* SnS$_{2}$ (R$\bar{3}$m, #166), ε$_{biax}$ = +1.6% in the (0001) plane: PET-MAD-S 1.6+D3(BJ) (machine-learned potential) ΔE vs. the undeformed cell 5.887 meV per atom, mean in-plane stress σ$_{∥}$ (positive = tensile) 2.514 GPa
* ScTlSnBr$_{6}$ (P312, #149): r2SCAN average electron effective mass 2.99 m₀
* AlBN$_{2}$ (P3m1, #156), ε$_{biax}$ = -1% in the (0001) plane: PET-MAD-S 1.6 (machine-learned potential) volume 8.1 Å³/atom
* Ti4Ru3Cu (Pmmm): r2SCAN density of states within about 0.2 eV of the Fermi energy 0.602 states/eV per atom